First-principles data

[DFT-PBEsol] hexagonal LaPt2Zn3 (space group #191): ρ(300 K) = 12.2 uOhm cm
[SevenNet-0 (machine-learned potential)] cubic Cu4InSr (space group #216): E_f = -0.08 eV/atom
[HSE06+D3(BJ)] monoclinic F5Se2Si (space group #12): wavenumber of the lowest-lying optical phonon at the Brillouin zone centre (negative if imaginary) = 43.99 cm^-1
[GFN1-xTB (tight binding)] Ga2Al2As3Sb (space group Amm2) (remark: without LO-TO splitting): maximum zone-center phonon frequency (no LO-TO splitting) = 336 cm^-1
[r2SCAN+rVV10] monoclinic Br4Cs2Pb (space group #12), +2% biaxial strain in (010), no Poisson relaxation: calculated minimum vertical band gap = 3.415 eV
[DFT-r2SCAN] NbRhNi2 (space group P4/mmm): ab-plane ρ × λ = 32.79 10⁻¹⁶ Ω m², ρ_0λ along c = 37.21 10⁻¹⁶ Ω m²
[TM] cubic Li3O4Sb (space group #218) (remark: doubtful): direction-averaged hole mass m_h (harmonic mean) = 1.618 mₑ
[DFT-PBEsol] orthorhombic HfPtRh (space group #44): wavenumber of the lowest-lying optical phonon at the Brillouin zone centre (negative if imaginary) = 84.36 cm^-1
[DFT-r2SCAN] Ta3NbN4O4 (space group P1): mean interatomic distance between niobium and its 7 nearest neighbouring atoms = 2.098 Å
[r2SCAN+rVV10] tetragonal BiCsSr (space group #129): calculated bandgap = 1.26 eV
[DFT-PBEsol] monoclinic As3Ga2In2Sb (space group #5): bulk modulus B = 57 GPa
[PET-MAD-S 1.6 (machine-learned potential)] Cu2GeTe3 (space group Imm2), -1% biaxial strain in the (010) plane: elastic strain energy = 1.633 meV atom⁻¹, average of the two in-plane principal stresses (tension taken as positive) = -0.985 GPa
[DFT-HSE06] monoclinic AsGa3InPSb2 (space group #6): cell volume per atom = 26.4 Å3/atom
[MACE-MPA-0 (machine-learned potential)] orthorhombic BaGe6Pt2Sr (space group #38): transverse wave speed c_T in a polycrystalline solid = 2.006 km/s, θ_D from the mean sound velocity = 239.3 K
[PET-MAD-S 1.6 (machine-learned potential)] orthorhombic ScTa5 (space group #65): E_f = 0.08 eV/atom
[DFT-r2SCAN] Ag4CuAl5 (space group P-6m2): D(E) averaged from about 0.2 eV below to about 0.2 eV above E_F = 0.213 states/eV per atom